{"formula": "Ba₃Si₆N₄O₉", "sg": "P3", "case": "(0001) biaxial strain, ε = +3%", "xc": "PBEsol", "lattice constant a [Å]": 7.494, "lattice constant c [Å]": 6.615, "mass density [g cm⁻³]": 4.029, "mean nearest-neighbour distance [Å]": 1.804, "shortest bond length from Ba to its first coordination sphere [Å]": 2.666, "distance from Ba to its farthest first-shell neighbor [Å]": 3.107}
{"formula": "Ag₂MnNiF₇", "sg": "Imma", "xc": "PBE+U", "lattice constant a [Å]": 7.760, "b lattice parameter [Å]": 10.29, "lattice constant c [Å]": 7.619}
{"formula": "NbTi₃O₈", "sg": "C2/m", "case": "(001) biaxial strain, ε = -2.4%", "xc": "PBEsol", "lattice constant a [Å]": 9.090, "b lattice parameter [Å]": 5.782, "lattice constant c [Å]": 4.795, "mass density [g cm⁻³]": 4.803, "mean nearest-neighbour distance [Å]": 1.950, "shortest bond length from Nb to its first coordination sphere [Å]": 1.978}
{"formula": "YbReMnSb2", "sg": "P3m1", "case": "-1.5% uniaxial strain along [0001]", "xc": "PBE", "lattice constant a [Å]": 4.002, "lattice constant c [Å]": 8.311, "mass density [g cm⁻³]": 9.476, "mean nearest-neighbour distance [Å]": 2.739, "shortest bond length from Sb to its first coordination sphere [Å]": 2.645, "distance from Sb to its farthest first-shell neighbor [Å]": 2.733}
{"formula": "Li₂TaNbO₆", "sg": "R-3", "case": "pressurized to 7.5 GPa", "xc": "PBE", "lattice constant a [Å]": 5.118, "lattice constant c [Å]": 13.69, "mass density [g cm⁻³]": 6.156, "mean nearest-neighbour distance [Å]": 1.948, "shortest bond length from O to its first coordination sphere [Å]": 1.939, "distance from O to its farthest first-shell neighbor [Å]": 1.983}
{"formula": "ScZnAlO₄", "sg": "R3m", "xc": "PBEsol", "lattice constant a [Å]": 3.250, "lattice constant c [Å]": 26.02, "mass density [g cm⁻³]": 4.213, "mean nearest-neighbour distance [Å]": 1.971}
{"formula": "ZnNi₂O₄", "sg": "I4₁/a", "xc": "PBE+U", "lattice constant a [Å]": 5.938, "lattice constant c [Å]": 8.123}
{"formula": "ScMn2AlC", "sg": "P4/mmm", "case": "spins ferromagnetic", "xc": "PBEsol", "lattice constant a [Å]": 3.831, "lattice constant c [Å]": 4.307, "mass density [g cm⁻³]": 5.093, "mean nearest-neighbour distance [Å]": 2.122}
{"formula": "SbBr3", "sg": "C2/m", "case": "-2.4% uniaxial strain along [100]", "measured": "unstrained SbBr3 (phase not stated): density 4.35 g/cm³ (298 K)", "xc": "PBE+D3(BJ)", "lattice constant a [Å]": 6.812, "b lattice parameter [Å]": 12.21, "lattice constant c [Å]": 6.811, "mass density [g cm⁻³]": 4.483, "mean nearest-neighbour distance [Å]": 2.822, "shortest bond length from Sb to its first coordination sphere [Å]": 2.818}
{"formula": "W₃MoO₁₂", "sg": "P4/mmm", "case": "pressurized to 9 GPa", "xc": "LDA", "lattice constant a [Å]": 7.488, "lattice constant c [Å]": 3.744, "mass density [g cm⁻³]": 6.639, "mean nearest-neighbour distance [Å]": 1.870, "shortest bond length from Mo to its first coordination sphere [Å]": 1.865, "distance from Mo to its farthest first-shell neighbor [Å]": 1.872}
{"formula": "Hf₂ZrTi₂N₅", "sg": "Imm2", "case": "(100) biaxial strain, ε = -1.6%", "xc": "r2SCAN", "lattice constant a [Å]": 3.171, "b lattice parameter [Å]": 4.369, "lattice constant c [Å]": 15.43, "mass density [g cm⁻³]": 9.540, "mean nearest-neighbour distance [Å]": 2.183, "shortest bond length from Ti to its first coordination sphere [Å]": 2.181}
{"formula": "Ge₅Si₂C₃", "sg": "Cm", "case": "pressurized to 12 GPa", "xc": "r2SCAN", "lattice constant a [Å]": 20.79, "b lattice parameter [Å]": 2.783, "lattice constant c [Å]": 4.537, "mass density [g cm⁻³]": 5.876, "mean nearest-neighbour distance [Å]": 1.985, "shortest bond length from Ge to its first coordination sphere [Å]": 1.887}